- monoclinic hafnium oxide (space group P2<sub>1</sub>/c), Ru atom occupying a Hf lattice site, charge -1, spin 1/2, about C1 symmetry, nucleus: O with 3 Hf at 2.13 to 2.23 Å and 1 Ru at 2.23 Å, 2.23 Å from the atom with the most spin: PBEsol on HSE06 geometries isotropic ¹⁷O hyperfine constant A<sub>iso</sub> -7.31 MHz, ¹⁷O anisotropic HFCC A<sub>aniso</sub> (A∥ = A<sub>iso</sub> + 2A_aniso) -2.37 MHz, ¹⁷O quadrupole coupling constant -2.13 MHz, atomic spin population (Voronoi partitioning) 0.015 electrons